Compound	Space group	System	Method	Remark	Result	measured
Pd4Fe2SeS3	Cm	-	PET-OMat-S (machine-learned potential)	-	shear modulus (VRH average) 43.82 GPa; VRH-averaged elastic modulus E 116.6 GPa; highest zone-center phonon frequency of the computed cell 404.5 1/cm; excess enthalpy over a mechanical mixture of Ibam FePd2Se2 and Ibam FePd2S2 1.896 meV per atom; Poisson's ratio ν_H in the Hill approximation 0.331; longitudinal sound velocity v_l (polycrystalline) 4.682 km s⁻¹	-
BiPd2	P-62m	-	r2SCAN meta-GGA	-	V/N 18.8 A^3/atom	-
Ti2BrI5	Amm2	S substituting for I (site 2 of 3), 1 in 20	r2SCAN+D3(BJ)-ATM	doubtful: it includes the strain energy of another functional's geometry	substitution energy E_sub -0.22 eV	-
L21 SnCo2Mn	-	-	optPBE-vdW	-	near-Fermi-level density of states (DOS, window half-width ≈ 0.4 eV) 0.451 states/eV per atom; near-E_F spin polarization 49.26 %; largest local spin magnetic moment μ_spin 3.155 μ_B	ordered moment 3.6 μB (L2_1, for Mn)
Au2V4CN	P-3m1	-	PBEsol+DMFT	-	largest screened d-shell local moment in the paramagnetic phase 0.194 μ_B; max. d-shell μ_inst 1.853 μ_B	-
AlIn5P6	Pmm2	Hg_In center (site 2 of 3), 1 in every 10 substituted	SevenNet-0 (machine-learned potential)	-	substitution energy E_sub 0.93 eV	-
VCu2	P6/mmm	(10-10) surface, 10.7 Å film	r2SCAN+rVV10	-	near-Fermi-level density of states (DOS, window half-width ≈ 0.2 eV) 0.909 states/eV per atom	-
GaSiO3	P-31m	-	MACE-MPA-0+D3(BJ) (machine-learned potential)	-	bulk modulus B_0 145 GPa	-
Mg4STe3	Pmm2	V_Mg (q = 0) center (next to 4 Te), 32-atom supercell, elemental reference states	r2SCAN meta-GGA	-	E_form 4.34 eV	-
Cu2RhHf3	P4/mmm	-	r2SCAN meta-GGA	-	lattice parameter along the a axis 3.271 Å; c 9.461 Å; D_calc 12.56 g/cc; avg. NN distance r_NN 2.794 Å; shortest nearest-neighbor distance 2.783 Å	-
TiMnSc2O6	R3	Cu_Mn center, 1 in every 4 substituted	r2SCAN meta-GGA	doubtful: the moment doesn't fit the electron count, so bands are partly filled on this k-mesh	total magnetic moment per cell 14.49 μ_B; largest local spin magnetic moment μ_spin 4.048 μ_B	-
Ge3C2	Imm2	(110) surface, 11.4 Å film	r2SCAN meta-GGA	-	valence band maximum below the vacuum level 4.78 eV	-
SnMg2SiP4 (100)	I-4	14.5 Å thin film	N12-SX	-	calculated E_g^dir 1.783 eV	-
Ge5S2Se2Te	R3m	(11-20) surface, 3.9 Å film	HSE12+SOC	-	valence band maximum below the vacuum level 5.39 eV	-
W2BiAgO8	C2/m	O_i (q = 0) center, 24-atom supercell, elemental reference states	r2SCAN meta-GGA	-	E_form 1.35 eV	-
Mn2GeO4	-	slab model of the (010) surface, thickness of about 14 Å, with substitution of the outermost Mn by Zn	r2SCAN meta-GGA	-	largest local spin magnetic moment μ_spin 4.305 μ_B	-
FeWV2	Fm-3m	-	HSE12	-	near-Fermi-level density of states (DOS, window half-width ≈ 0.2 eV) 0.174 states/eV per atom; average Fermi velocity 3.801 10⁵ m/s	-
Pt2Te	P63/mmc	-	DFT (PBEsol)	-	near-Fermi-level density of states (DOS, window half-width ≈ 0.2 eV) 0.468 states/eV per atom	-
ZnAu2Pt	P4/mmm	In_Au center, 1 in every 16 substituted	r2SCAN meta-GGA	-	lattice parameter along the a axis 3.987 Å; c 4.017 Å; ⟨d_NN⟩ (dopant site, 12-fold coordination) 2.851 Å; change in average atomic volume 0.466 %	-
SnMoV4	Amm2	-	MACE-MPA-0 (machine-learned potential)	-	formation energy -0.04 eV atom⁻¹	-
SnCu2P2 (10-11)	P-3m1	11.8 Å thin film	r2SCAN meta-GGA	-	calculated VBM–CBM gap 0.00 eV	-
NiAl2O4	I41/amd	-	PBEsol+SOC	-	near-Fermi-level density of states (DOS, window half-width ≈ 0.4 eV) 0.429 states/eV per atom; largest local spin magnetic moment μ_spin 1.557 μ_B; maximum absolute local orbital moment 0.233 μ_B	-
Ag2SrGeS4 (001)	I222	3.8 Å thin film	r2SCAN+SOC	doubtful: it includes the strain energy of another functional's geometry	γ_surf 0.45 J m⁻²	-
Ba3Na3AsSb2	P-62m	-	DFT (PBEsol)	-	m_e* 0.20 m_0	-
HfFe2PbO6 (010)	Pmn21	11.1 Å thin film	r2SCAN+rVV10	not the ground state	calculated VBM–CBM gap 0.65 eV	-
AgScF4 (110)	P21/c	9.7 Å thin film	HSE06 hybrid DFT	-	valence band maximum below the vacuum level 7.76 eV	-
IrMg3O6	R-3	Os_Ir center (site 2 of 2), 1 in every 4 substituted	r2SCAN+D3(BJ)-ATM	not the ground state	substitution energy E_sub -1.42 eV	-
HgZn2CdS4	Pm	-	PET-MAD-S 1.6+D3(BJ) (machine-learned potential)	-	formation energy -0.78 eV atom⁻¹	-
Nb4InC2Bi	P-6m2	-	DFT (PBEsol)	-	formation energy -0.40 eV atom⁻¹	-
Rh4ScLa2P3	P-4m2	La_i (q = 0) center, 30-atom supercell	mBEEF	-	near-Fermi-level density of states (DOS, window half-width ≈ 0.4 eV) 0.577 states/eV per atom	-
NbSe5	Cmcm	sheet, 2 layers	r2SCAN meta-GGA	doubtful	work function φ 4.37 eV	-
BaSi2 (10-11)	P6/mmm	14.5 Å thin film	DFT-LDA	-	work function φ 3.29 eV	-